[HSE06 with spin-orbit coupling] Cu2MgSiTe4 (space group I-4, tetragonal): theoretical band gap = 1.16 eV